Simulation summary

| Crystal | Space group | System | Theory | Density of states within about 0.2 eV of the Fermi energy [states/eV per atom] | Spin polarization near EF [%] | Maximum local spin moment [μB] | MCA energy (positive for easy-axis anisotropy) [meV/atom] | Magnetocrystalline anisotropy energy density (positive for an easy axis) [MJ/m³] | Orbital magnetic moment of the most magnetic element [μB] |
|---|---|---|---|---|---|---|---|---|---|
| Pd6NiBi | P4/mmm | -2% uniaxial strain along [001] | DFT-LDA | 1.384 | -29.79 | 0.434 | -0.038 | -0.417 | 0.059 |